First-principles data

transition-state theory on r²SCAN+rVV10 run on mono-F-terminated Si(100)-(2×1) (one F bonded to each dimer atom), etch step (*Si)2(*SiF)Si• + COF2(g) → (*Si)2(*SiF)SiF + COF(g) (the dangling bond taking F from COF2), in-plane supercell area: 1.18 nm2 (remark: this method missed its lab check on barriers; semilocal DFT tends to lower or remove radicals' barriers) finished: log10 of the rate of crossing the barrier in s⁻¹ (from the gas at 1 Torr, per free site, 25 °C) = -11.6, log10 of the rate of crossing the barrier in s⁻¹ (from the gas at 1 Torr, per free site, 250 °C) = -5.6, log10 of the rate of crossing the barrier in s⁻¹ (from the gas at 1 Torr, per free site, 600 °C) = -2.1, log10 of the rate constant of crossing the barrier in s⁻¹ (from the adsorbed state, 25 °C) = -7.4, log10 of the rate constant of crossing the barrier in s⁻¹ (from the adsorbed state, 250 °C) = 1.3, log10 of the rate constant of crossing the barrier in s⁻¹ (from the adsorbed state, 600 °C) = 5.9